- Sr2CaAg3 (P-3m1), (10-10) surface, 9.3 Å film: LDA density of states within about 0.2 eV of the Fermi energy 0.655 states/eV per atom
- Cs2KNiF6 (Fm-3m): PBEsol density of states within about 0.2 eV of the Fermi energy 0.534 states/eV per atom, electron spin polarization in an energy window around E_F 100 %, largest local magnetic moment (spin contribution) 0.790 Bohr magnetons
- SrPdP(11-20) slab (P63/mmc), 6.1-Å-thick slab: TM density of states within about 0.2 eV of the Fermi energy 0.928 states/eV per atom
- Mg6AuBi2(10-10) slab (P-62m), 6.6-Å-thick slab: HSE06 (remark: doubtful) density of states within about 0.2 eV of the Fermi energy 0.168 states/eV per atom
- Hf6InN(11-20) slab (R-3), 8.4-Å-thick slab: optB88-vdW density of states within about 0.2 eV of the Fermi energy 0.993 states/eV per atom
- Zr3C2N, (10-10) film, about 8 Å thick ({211} on the underlying cubic axes), with B for the outermost C: PBEsol density of states within about 0.2 eV of the Fermi energy 0.546 states/eV per atom
- WCr2, (001) film, about 13 Å thick, with Mn for the outermost Cr: LDA density of states within about 0.2 eV of the Fermi energy 0.841 states/eV per atom
- FePd5Cu6(001) slab (Immm), 11.5-Å-thick slab: WC density of states within about 0.2 eV of the Fermi energy 0.586 states/eV per atom, electron spin polarization in an energy window around E_F -43.55 %, largest local magnetic moment (spin contribution) 3.216 Bohr magnetons
- WMo2Ge6(010) slab (Immm), 12.3-Å-thick slab: HSEsol density of states within about 0.2 eV of the Fermi energy 0.324 states/eV per atom
- HfPt2Cu, (100) slab, ~8 Å thick ({110} of the parent tetragonal lattice), outermost Cu replaced by Zn: r2SCAN density of states within about 0.2 eV of the Fermi energy 0.776 states/eV per atom
- 1T-TaTe2 (P-3m1), atomically thin sheet, layer count 2: LDA (VWN) density of states within about 0.2 eV of the Fermi energy 0.619 states/eV per atom
- In2Se (C2/m): SOGGA density of states within about 0.2 eV of the Fermi energy 0.191 states/eV per atom
- L21 ScPt2In(110) slab, 4.6-Å-thick slab: BLYP (remark: doubtful) density of states within about 0.2 eV of the Fermi energy 0.504 states/eV per atom
- CoNi5 (P4/mmm): PBEsol density of states within about 0.2 eV of the Fermi energy 1.352 states/eV per atom, electron spin polarization in an energy window around E_F -75.59 %, largest local magnetic moment (spin contribution) 1.719 Bohr magnetons
- SrCa2Al (P4/mmm): HSE06 density of states within about 0.2 eV of the Fermi energy 0.626 states/eV per atom, mean magnitude of the group velocity on the Fermi surface 6.010 10⁵ m/s
- Nb4W3(0001) slab (R-3m), 6.5-Å-thick slab: TASK density of states within about 0.2 eV of the Fermi energy 1.377 states/eV per atom